- triclinic InGa3Al2P2As4 [No. 1]: GFN1-xTB (tight binding) transverse speed of sound in a polycrystal 2.494 km/s, elastic Debye temperature 292.0 K
- orthorhombic BaPbZr2O6 [No. 44]: HSE12 calculated smallest direct gap 5.559 eV
- wurtzite cadmium oxide, hexagonal wurtzite as starting point: DFT-HSE06 calculated smallest direct gap 1.124 eV; vs measured: CdO (Fm-3m): smallest direct gap = 2.29 eV (polycrystal, optical, degenerate n-type, annealed at 1000 C, Burstein-shifted, photocurrent spectroscopy)
- tetragonal Ta2Se [No. 129], biaxially strained by +3% in the (001) plane, cell otherwise fixed: DFT-r2SCAN density of states within about 0.2 eV of the Fermi level 0.532 states/eV per atom
- trigonal Hg3S2Se [No. 157]: DFT-PBEsol lowest optical phonon at the zone centre (negative if imaginary) 22.61 cm⁻¹, mean lattice thermal conductivity at 300 K 0.908 W/(m K), lattice thermal conductivity across the c axis at 300 K 0.877 W/(m K), mean lattice thermal conductivity at 300 K with a single isotope of each element 0.909 W/(m K)
- Ir4Sn3Pb5 [P-43m]: DFT-PBEsol formation energy 0.0 eV per atom
- trigonal BaBeSbH [No. 156], at the lattice parameters of SrBeSbH: TASK calculated band gap 2.1 eV
- Na2AuCoO4 [Cm], +1.5% biaxial strain in the (100) plane, other dimensions held: OFR2 magnetic moment 0.0 μB per atom
- orthorhombic Mo2RhAg [No. 47]: PET-OMat-S (machine-learned potential) bulk modulus 190 GPa
- trigonal Cd4Hg2STe5 [No. 156], biaxially strained by +2% in the (0001) plane, cell otherwise fixed: DFT-PBEsol lowest optical phonon at the zone centre (negative if imaginary) 15.01 cm⁻¹
- triclinic Na2YCuI5Br [No. 1]: DFT-r2SCAN formation energy -1.5 eV per atom
- tetragonal LaLuNb2S8 [No. 82]: DFT-PBEsol (remark: doubtful: the cell and its end members may not have kept one structure) energy of mixing from LaNbS4 and LuNbS4 in the I41/a structure 8.708 meV/atom
- monoclinic In3AlN3P [No. 8]: PET-OMat-S (machine-learned potential) lowest optical phonon at the zone centre (negative if imaginary) 98.83 cm⁻¹
- Heusler MnCo2Si [No. 225], biaxially strained by +3% in the (110) plane: DFT-HSE06 (remark: without LO-TO splitting) highest zone-center phonon 332 cm⁻¹
- tetragonal dihafnium silicide [No. 140], uniaxial strain ε = -1% along [110]: r2SCAN+SOC calculated band gap 0.0 eV
- rhombohedral La2BiAs [No. 166]: DFT-HSE06 density of states within about 0.2 eV of the Fermi level 0.096 states/eV per atom